Computed values

Formula  Space group  Theory  Optical dielectric constant (real part, 633 nm)  Imaginary relative permittivity (2nk) at 633 nm
Ca2Pd3Au4  Fmmm  r2SCAN  -7.9  19
NiVTa  Imma  r2SCAN  -0.55  27
Nb₂CTeSe  P3m1  r²SCAN+rVV10  12  12
Ni₂LuLaSi₄  Amm2  r2SCAN  2.7  18
Pt₄Pd₄Co  I4/mmm  r2SCAN  -16  24
Ag₂Cu₄Sr₃  C2/m  r2SCAN  -6.3  12
half-Heusler MgCuSb  F-43m  r2SCAN  22  8.6
Ga₅Cu₆Ba₃  Immm  r2SCAN  -6.3  13
GaGeTe₃  Cmc2₁  r²SCAN+rVV10  12  8.6
AgCu₈Mg₃  P3m1  r2SCAN  -15  8.3
SnTaS2  P-6m2  r2SCAN  -2.3  10
Nb₂CS MAX phase  P6₃/mmc  r2SCAN  -12  16
Sn₃InMg₅  P6₃/mcm  r2SCAN  -27  29
Cu₄Ba₃As₄  C2/m  r2SCAN  7.5  14
In₇Pt₂Y  I4/mmm  r2SCAN  -4.3  26
La₈As₃SeS₄  R3̄m  r²SCAN+rVV10  3.2  1.4
ScRu2Sn  Fm-3m  r2SCAN  11  19
HfPtAl  P-62m  r2SCAN  4.2  22
GaZrPt₂  Cmcm  r2SCAN  8.2  24
Zr₄BiN₂S  P6̄m2  r2SCAN  -4.5  22
RhGa5  I4/mcm  r2SCAN  11  29
SnCu₂Te₄  I4̄2m  r²SCAN+rVV10  1.8  4.2
AuAg₆Pt₂  C2/m  r2SCAN  -8.9  13
In₄AuPd₁₅  P4/mmm  r2SCAN  -5.9  21
Ga₂Pt₈Ta  C2/m  r2SCAN  6.1  27
Pd₄AcEu  F4̄3m  r2SCAN  -1.5  24
Ga₄CuIr₃Sr₂  P4̄m2  r2SCAN  -5.3  18
Co₄VHf  F4̄3m  r2SCAN  -5.6  26
Zn₂Ag₂Sc  Cm  r2SCAN  -5.2  20
Sr2RhPd3Ge4  P-4m2  r2SCAN  -9.7  13
CuSc₂Ge₂  P4/mbm  r2SCAN  4.8  17
Magnéli phase V₅O₉  -  r²SCAN+U  3.1  4.0